OsHBr₂Cl₄ (C2/m, No. 12) | LDA (remark: doubtful) | V/N: 19.8 Å^3/atom